Computed values

ThOS(001) [P4/nmm] on AlGaAs2(001) [P-4m2] [zincblende (100)] by r²SCAN+rVV10 with HSE06 band edges -> valence band offset (ThOS relative to AlGaAs2) -1.80 eV, conduction band offset (ThOS relative to AlGaAs2) -1.71 eV
Sm2O2Se(01-11) [P-3m1] on Si3N4(10-10) [P31c] by r²SCAN+rVV10 with HSE06 band edges (remark: 4f levels left out) -> valence band offset (Sm2O2Se relative to Si3N4) 0.183 eV, conduction band offset (Sm2O2Se relative to Si3N4) -2.99 eV
R-3m GaGeTe(0001) on P-1 Bi4O7(010) by r²SCAN+rVV10 with HSE06 band edges -> valence band offset (GaGeTe relative to Bi4O7) 0.416 eV, conduction band offset (GaGeTe relative to Bi4O7) -0.871 eV
SrMg2Sb2(0001) [P-3m1] on Sb2TeSe2(0001) [R3m] by r²SCAN+rVV10 with HSE06 band edges -> valence band offset (SrMg2Sb2 relative to Sb2TeSe2) 0.896 eV, conduction band offset (SrMg2Sb2 relative to Sb2TeSe2) 1.69 eV
CdGeAs2(110) [I-42d] on CaO(100) [Fm-3m] by r²SCAN+rVV10 with HSE06 band edges -> valence band offset (CdGeAs2 relative to CaO) 1.77 eV, conduction band offset (CdGeAs2 relative to CaO) -3.09 eV
C2/m Y2Si2O7(110) on Fd-3m Ge(111) by r²SCAN+rVV10 with HSE06 band edges -> valence band offset (Y2Si2O7 relative to Ge) -3.98 eV, conduction band offset (Y2Si2O7 relative to Ge) 1.96 eV
ZnTe(100) [F-43m] on CuSbS2(001) [Pnma] by r²SCAN+rVV10 with HSE06 band edges -> valence band offset (ZnTe relative to CuSbS2) 0.581 eV, conduction band offset (ZnTe relative to CuSbS2) 0.976 eV
Cmm2 V2MoO8(010) on P42/nmc ZrO2(100) by r²SCAN+rVV10 with HSE06 band edges -> valence band offset (V2MoO8 relative to ZrO2) 0.211 eV, conduction band offset (V2MoO8 relative to ZrO2) -3.53 eV
Na4OI2(001) [I4/mmm] on SnO2(100) [P4_2/mnm], fit 3 by r²SCAN+rVV10 with HSE06 band edges -> valence band offset (Na4OI2 relative to SnO2) 2.44 eV, conduction band offset (Na4OI2 relative to SnO2) 3.31 eV
P63mc AlN(10-10) on P-3m1 CaZn2As2(10-11) by r²SCAN+rVV10 with HSE06 band edges -> valence band offset (AlN relative to CaZn2As2) -2.82 eV, conduction band offset (AlN relative to CaZn2As2) 1.61 eV
MgSiAs2(101) [I-42d] on Ga2O3(100) [C2/m], fit 2 by r²SCAN+rVV10 with HSE06 band edges -> valence band offset (MgSiAs2 relative to Ga2O3) 3.46 eV, conduction band offset (MgSiAs2 relative to Ga2O3) 1.05 eV
InGaAs2(001) [P-4m2] [zincblende (100)] on SnO(001) [P4/nmm] by r²SCAN+rVV10 with HSE06 band edges -> valence band offset (InGaAs2 relative to SnO) 0.0360 eV, conduction band offset (InGaAs2 relative to SnO) 0.353 eV
In4Sn3O12(001) [P-1] on BaCu2S2(001) [Pnma] by r²SCAN+rVV10 with HSE06 band edges -> valence band offset (In4Sn3O12 relative to BaCu2S2) -2.73 eV, conduction band offset (In4Sn3O12 relative to BaCu2S2) -1.98 eV
ZnO(0001)A [P6_3mc] on Ho2O2Se(0001) [P-3m1] by r²SCAN+rVV10 with HSE06 band edges (remark: 4f levels left out) -> valence band offset (ZnO relative to Ho2O2Se) -1.37 eV, conduction band offset (ZnO relative to Ho2O2Se) -1.81 eV
F-43m NbFeSb(100) on R-3m CuCrO2(1-102) by r²SCAN+rVV10 with HSE06 band edges -> valence band offset (NbFeSb relative to CuCrO2) 0.980 eV, conduction band offset (NbFeSb relative to CuCrO2) -1.02 eV
I4mm Pb2ZrTiO6(100) [perovskite (110)] on P-4m2 Si3Ge(110) [diamond structure (100)], fit 2 by r²SCAN+rVV10 with HSE06 band edges -> valence band offset (Pb2ZrTiO6 relative to Si3Ge) -2.45 eV
RuIn3(101) [P4_2/mnm] on P2O5(100) [Pnma] by r²SCAN+rVV10 with HSE06 band edges -> valence band offset (RuIn3 relative to P2O5) 6.46 eV, conduction band offset (RuIn3 relative to P2O5) -0.583 eV
P-3m1 MgCl2(0001) on R-3m Sr3V2O8(0001) by r²SCAN+rVV10 with HSE06 band edges -> valence band offset (MgCl2 relative to Sr3V2O8) -3.53 eV, conduction band offset (MgCl2 relative to Sr3V2O8) -1.76 eV
RbCl(100) [Fm-3m] on TaON(11-1) [P2_1/c] by r²SCAN+rVV10 with HSE06 band edges -> valence band offset (RbCl relative to TaON) -1.13 eV, conduction band offset (RbCl relative to TaON) 2.08 eV
F-43m CdSe(110) on P4/nmm Ba2OTe(001) by r²SCAN+rVV10 with HSE06 band edges -> valence band offset (CdSe relative to Ba2OTe) -0.190 eV, conduction band offset (CdSe relative to Ba2OTe) -1.22 eV
CaO(100) [Fm-3m] on MgSb2O6(001) [P4_2/mnm], fit 2 by r²SCAN+rVV10 with HSE06 band edges -> valence band offset (CaO relative to MgSb2O6) -0.106 eV, conduction band offset (CaO relative to MgSb2O6) 1.93 eV
OsAl2(001) [I4/mmm] on SrO(100) [Fm-3m] by r²SCAN+rVV10 with HSE06 band edges -> valence band offset (OsAl2 relative to SrO) 3.60 eV, conduction band offset (OsAl2 relative to SrO) -0.143 eV
Ca2ZnN2(001) [I4/mmm] on Cu2ZnSnS4(001) [I-4] by r²SCAN+rVV10 with HSE06 band edges -> valence band offset (Ca2ZnN2 relative to Cu2ZnSnS4) 0.490 eV, conduction band offset (Ca2ZnN2 relative to Cu2ZnSnS4) 0.759 eV
SrBi2O4(100) [C2/m] on YNiSb(110) [F-43m] by r²SCAN+rVV10 with HSE06 band edges -> valence band offset (SrBi2O4 relative to YNiSb) -2.86 eV, conduction band offset (SrBi2O4 relative to YNiSb) 0.270 eV